According to PBEsol + Landauer transport, N at the (11$\bar{2}$2)[1$\bar{1}$00] symmetric tilt grain boundary in hcp Ru (interstitial, 4.23 solute atoms/nm²) (remark: the same calculation in r2SCAN missed its lab check on pure metals' clean boundaries; may not be converged) has a Δγ$_{GB}$ (specific resistance change from the clean GB) of 0.152 fΩ m², a specific resistance (resistance × area) of 0.546 fΩ m², an electron reflection coefficient R (mean) of 47.7 % and an area-normalized Landauer conductance of 0.8732 ×10¹⁵ S/m².
At the r2SCAN + Landauer transport level, P in place of Ti at the (113) twin boundary in C54-phase TiSi$_{2}$ (solute density 1.4 per nm², axis labels chosen so that a < b < c) (remark: this method missed its lab check on pure metals' clean boundaries; may not be converged) shows a Δγ$_{GB}$ (specific resistance change from the clean GB) of 0.51 fΩ m², a specific resistance (resistance × area) of 2.18 fΩ m², an electron reflection coefficient R (mean) of 56.7 % and an area-normalized Landauer conductance of 0.2601 ×10¹⁵ S/m².
According to PBEsol + Landauer transport, B in fcc Cu (at the Σ3 (111)[1$\bar{1}$0] coherent twin STGB) (interstitial, 1.51 solute atoms/nm²) (remark: the same calculation in r2SCAN missed its lab check on pure metals' clean boundaries; the solute hardly binds there; the solute's site lies off the boundary plane; may not be converged) has a Δγ$_{GB}$ (specific resistance change from the clean GB) of 0.0938 fΩ m², a specific resistance (resistance × area) of 0.120 fΩ m², an electron reflection coefficient R (mean) of 11.8 % and an area-normalized Landauer conductance of 0.9834 ×10¹⁵ S/m².
According to LAK + Landauer transport, C at the [1$\bar{1}$0]-tilt Σ11 (113) symmetric grain boundary in fcc Ir (interstitial, 2.72 solute atoms/nm²) (remark: the same calculation in r2SCAN missed its lab check on pure metals' clean boundaries) has a Δγ$_{GB}$ (specific resistance change from the clean GB) of 0.062 fΩ m², a specific resistance (resistance × area) of 0.363 fΩ m², an electron reflection coefficient R (mean) of 42.1 % and an area-normalized Landauer conductance of 1.160 ×10¹⁵ S/m².
At the r2SCAN + Landauer transport level, phosphorus at a Σ7 (321)[$\bar{1}$11] symmetrical tilt grain boundary in body-centered cubic tungsten (interstitial, 1.06 solute atoms/nm²) (remark: this method missed its lab check on pure metals' clean boundaries; may not be converged) shows a Δγ$_{GB}$ (specific resistance change from the clean GB) of 0.12 fΩ m², a specific resistance (resistance × area) of 1.29 fΩ m², an electron reflection coefficient R (mean) of 51.7 % and an area-normalized Landauer conductance of 0.4014 ×10¹⁵ S/m².
According to r2SCAN + Landauer transport, Zn at the [1$\bar{1}$0]-tilt Σ11 (113) symmetric grain boundary in fcc Rh (occupying Rh lattice sites, 8.35 solutes per nm²) (remark: this method missed its lab check on pure metals' clean boundaries; may not be converged) has a Δγ$_{GB}$ (specific resistance change from the clean GB) of 0.352 fΩ m², a specific resistance (resistance × area) of 0.546 fΩ m², an electron reflection coefficient R (mean) of 56.2 % and an area-normalized Landauer conductance of 1.030 ×10¹⁵ S/m².
According to PBEsol + Landauer transport, Cl substituting for Al at the Σ3 (112)[1-10] symmetric tilt grain boundary in CsCl-type RuAl (2.29 solute atoms per nm²) (remark: the same calculation in r2SCAN missed its lab check on pure metals' clean boundaries; may not be converged) has a Δγ$_{GB}$ (specific resistance change from the clean GB) of 0.317 fΩ m², a specific resistance (resistance × area) of 0.939 fΩ m², an electron reflection coefficient R (mean) of 56.2 % and an area-normalized Landauer conductance of 0.5986 ×10¹⁵ S/m².
At the LAK + Landauer transport level, substitutional P on Ni sites at the Σ3 (112)[1$\bar{1}$0] STGB in CsCl-structured NiAl (solute coverage 4.98 atoms/nm²) (remark: the same calculation in r2SCAN missed its lab check on pure metals' clean boundaries; the solute changed the boundary's structure; may not be converged) shows a Δγ$_{GB}$ (specific resistance change from the clean GB) of 1.03 fΩ m², a specific resistance (resistance × area) of 1.34 fΩ m², an electron reflection coefficient R (mean) of 58.3 % and an area-normalized Landauer conductance of 0.4363 ×10¹⁵ S/m².
At the LAK + Landauer transport level, Zn at the Σ3 (111)[1$\bar{1}$0] STGB in bcc Mo (occupying Mo lattice sites, 1.45 solutes per nm²) (remark: the same calculation in r2SCAN missed its lab check on pure metals' clean boundaries; may not be converged) shows a Δγ$_{GB}$ (specific resistance change from the clean GB) of 0.054 fΩ m², a specific resistance (resistance × area) of 0.861 fΩ m², an electron reflection coefficient R (mean) of 50.0 % and an area-normalized Landauer conductance of 0.5806 ×10¹⁵ S/m².
According to PBEsol + Landauer transport, L12 Al$_{3}$Sc Σ5 (310)[001] STGB containing Ru substituted for Sc (solute coverage 0.95 atoms/nm²) (remark: the same calculation in r2SCAN missed its lab check on pure metals' clean boundaries; may not be converged) has a Δγ$_{GB}$ (specific resistance change from the clean GB) of 0.29 fΩ m², a specific resistance (resistance × area) of 2.05 fΩ m², an electron reflection coefficient R (mean) of 54.4 % and an area-normalized Landauer conductance of 0.2652 ×10¹⁵ S/m².
According to r2SCAN + Landauer transport, Ti substituting for Ni at the (110) twin boundary in MnP-type NiSi (1.47 solute atoms per nm²) (remark: this method missed its lab check on pure metals' clean boundaries; may not be converged) has a Δγ$_{GB}$ (specific resistance change from the clean GB) of 0.48 fΩ m², a specific resistance (resistance × area) of 1.65 fΩ m², an electron reflection coefficient R (mean) of 49.9 % and an area-normalized Landauer conductance of 0.3029 ×10¹⁵ S/m².
At the r2SCAN + Landauer transport level, S_Si at the (112)[1$\bar{1}$0] STGB in C11b MoSi$_{2}$ (solute coverage 1.22 atoms/nm²) (remark: this method missed its lab check on pure metals' clean boundaries; the functionals differ widely on the added resistance; may not be converged; sensitive to the cell, as the crystal has few channels) shows a Δγ$_{GB}$ (specific resistance change from the clean GB) of 0.6 fΩ m², a specific resistance (resistance × area) of 15.5 fΩ m², an electron reflection coefficient R (mean) of 66.7 % and an area-normalized Landauer conductance of 0.04319 ×10¹⁵ S/m².
At the r2SCAN + Landauer transport level, θ-CuAl$_{2}$ (101)[010] STGB containing Ru substituted for Al (solute coverage 4.34 atoms/nm²) (remark: this method missed its lab check on pure metals' clean boundaries; a lower structure of the clean boundary exists; may not be converged) shows a Δγ$_{GB}$ (specific resistance change from the clean GB) of 0.676 fΩ m², a specific resistance (resistance × area) of 1.34 fΩ m², an electron reflection coefficient R (mean) of 56.8 % and an area-normalized Landauer conductance of 0.4220 ×10¹⁵ S/m².